At the r2SCAN level, CaRh2 (space group Fd-3m) (element: H) shows a mean binding energy of the H that fills it of 0.38 eV.

According to r2SCAN, BaYCu2Ge2 (space group P-3m1) (element: H) has a mean binding energy of the H that fills it of 0.06 eV.

At the r2SCAN level, Y2Ni3Ir (space group R-3m) (element: H) shows a mean binding energy of the H that fills it of 0.19 eV.

According to r2SCAN, LuPdIn (space group P-62m) (element: H) has a mean binding energy of the H that fills it of 0.39 eV.

According to r2SCAN, CaNi4B (space group P6/mmm) (element: H) has a mean binding energy of the H that fills it of 0.50 eV.

At the r2SCAN level, Ca2Pt2In (space group Immm) (element: H) shows a mean binding energy of the H that fills it of 0.39 eV.

According to r2SCAN, Gd2InGe2 (space group P4/mbm) (element: H) has a mean binding energy of the H that fills it of -0.07 eV.

At the r2SCAN level, CaPdAl2 (space group Cmcm) (element: H) shows a mean binding energy of the H that fills it of 0.26 eV.

According to r2SCAN, YCu (space group Pm-3m) (element: H) has a mean binding energy of the H that fills it of 0.53 eV.

At the PBE level, Sm2Pt2Cd (space group P4/mbm) (element: H) shows a mean binding energy of the H that fills it of 0.12 eV.